anatase TiO2 with 1 Bi for Ti and 1 Ta for Ti in 8 formula units, lowest arrangement found, stress-free, space group P1, the ideal anatase cell's axes a ≤ b / DFT-LDA (remark: not checked against measurements; includes local shifts around the defects) / mean polar off-centring of titanium along the a axis 0.016 Å / polar displacement parallel to b averaged over titanium sites 0.001 Å / mean polar off-centring of titanium along the c axis 0.076 Å
(La, F) co-doped rutile TiO₂ with 1 La replacing Ti and 1 F replacing O in 8 formula units, lowest arrangement found, stress-free, space group P1, the ideal rutile cell's axes a ≤ b / DFT (PBEsol) (remark: not checked against measurements; the rutile cell is partly reconstructed; undoped rutile TiO2 comes out much too soft; includes local shifts around the defects) / mean polar off-centring of titanium along the a axis 0.039 Å / polar displacement parallel to b averaged over titanium sites 0.039 Å / mean polar off-centring of titanium along the c axis 0.001 Å